Simulation summary

Cs2In3I2Br3 (space group C2/m) / DFT-HSE06 / formation energy: -1.1 eV atom⁻¹
Hf2O9Pb3Zr (space group Cm) / DFT (LDA) (remark: doubtful: it includes the strain energy of another functional's geometry) / formation energy: -2.8 eV atom⁻¹
cubic CaO3V / DFT-PBEsol / formation energy: -2.8 eV atom⁻¹
Mg2TeSO8 (space group P-4m2) / SevenNet-l3i5 (machine-learned potential) / formation energy: -1.6 eV atom⁻¹
S2Sc2Te (space group Immm) / DFT-PBEsol / formation energy: -1.7 eV atom⁻¹
GeIn2Te4 (space group I-4m2) / DFT (LDA) (remark: doubtful: it includes the strain energy of another functional's geometry) / formation energy: -0.1 eV atom⁻¹
Be4FeGe (space group F-43m) / AM05 / formation energy: -0.1 eV atom⁻¹
AlIn2N7Sc4 (space group I4mm) / revTPSS (remark: doubtful: it includes the strain energy of another functional's geometry) / formation energy: -1.2 eV atom⁻¹
BaPbTe2 (space group P4/mmm) / DFT-PBEsol / formation energy: -1.0 eV atom⁻¹
C2GeSi (space group R3m) / PET-MAD-S 1.6 (machine-learned potential) / formation energy: 0.4 eV atom⁻¹
CNb2Se2 (space group R-3m) / rev-vdW-DF2 / formation energy: -0.9 eV atom⁻¹
Mg2S3TeZn2 (space group R3m) / MACE-MPA-0+D3(BJ) (machine-learned potential) / formation energy: -0.9 eV atom⁻¹